triclinic Cu₁₅Al₁₆RhTe₁₆S₁₆ (P1) (spin-restricted) was studied in B3LYP, where its ΔHf equals -0.79 eV per atom.
rhombohedral MgB₂N₂ (R-3m) was studied in HSE06 hybrid DFT, where its calculated lowest direct bandgap equals 5.58 eV.
L12 Co₃Pt was studied in r2SCAN meta-GGA, where its ΔHf equals -0.08 eV per atom.
Within r2SCAN meta-GGA, hexagonal LaMg₃₄B₇₀ (P6/m) is found to have a total magnetic moment per atom of 0.00 μB/atom.
Cd3In3As2PSe3 (P3m1) was studied in r2SCAN meta-GGA, where its total magnetic moment per atom equals 0.00 μB/atom.
Within r2SCAN+U+rVV10, the (001) surface of TlCu3O4 (P4/mmm) is found to have a valence band maximum below the vacuum level of 4.78 eV.
Cs2Rb2PdTe2Cl2 (Cmmm) was studied in r2SCAN+rVV10, where its bulk modulus K equals 23 GPa.
Within HSE06 hybrid DFT, GeSi2 (Cmcm) is found to have a calculated lowest direct bandgap of 1.24 eV and a calculated band-gap energy (incl. SOC) of 0.78 eV.
Within r2SCAN+rVV10, monoclinic KGaSe₂ (C2/c) is found to have a bulk modulus K of 30 GPa.
Within r2SCAN meta-GGA, monoclinic Hf₂Te (C2/m) is found to have a density ρ of 10.07 g/cm³, an E_hull (compound itself excluded from the hull) of 26 meV atom⁻¹, an atomization energy per atom of 5.55 eV per atom and a N(EF) of 0.58 per eV per atom.
Within r2SCAN meta-GGA, the orthorhombic Sc₃RuC₄ (1 0 1) surface (Immm) is found to have a surface formation energy of 2.14 J m-2.
the orthorhombic Pd₃Pb₃Bi₄ (0 6 1) surface (Cmcm) was studied in r2SCAN meta-GGA, where its surface formation energy equals 0.45 J m-2.
Within r2SCAN meta-GGA, hexagonal KZr₂O₃ (P6₃/mmc) is found to have a mean atomic volume of 13.5 A^3/atom.
Within r2SCAN meta-GGA, trigonal Sc₁₀Sn₆N (P-31m) is found to have a ΔHf of -0.92 eV per atom.
hexagonal Sc₂(SeO₃)₃ (P6₃/m) was studied in r2SCAN+rVV10, where its elastic shear modulus equals 15 GPa and its tensile modulus equals 38 GPa.
Within r2SCAN+rVV10, triclinic MgRu₂OsSi₄ (P-1) is found to have an elastic shear modulus of 124 GPa and a tensile modulus of 309 GPa.
Within HSE06 hybrid DFT, rhombohedral La₂BiInN₂ (R3m) is found to have a mean atomic volume of 24.6 A^3/atom.
Within HSE06 hybrid DFT, normal spinel Mg₂SnO₄ (Fd-3m) is found to have a calculated electronic band gap of 3.77 eV.
Within r2SCAN meta-GGA, the tetragonal Mg₂Rh₂Al (0 0 1) surface (I4/mmm) is found to have a surface formation energy of 0.54 J m-2.
the monoclinic Ca₁₂Hf₅GeO₂₄ (1 0 -3) surface (P2/m) was studied in r2SCAN meta-GGA, where its surface formation energy equals 1.26 J m-2.
ScFeB2 (Pnma) was studied in r2SCAN meta-GGA, where its total magnetic moment per atom equals 0.27 μB/atom.
Ni6In2C (Fm-3m) was studied in r2SCAN meta-GGA, where its mean atomic volume equals 11.8 A^3/atom.
Within r2SCAN+U, tetragonal Ba₆Mg₂MnZrMo₂O₁₈ (I4/mmm) is found to have a total magnetic moment per atom of 0.00 μB/atom.
Within the study of doping limits (r2SCAN, against HSE06's band edges), cubic ZrSe₂ (Fd-3m) is found to have a p-type doping limit relative to the valence band maximum of 0.28 eV and an n-type doping limit (E_CBM − EF) of -1.23 eV.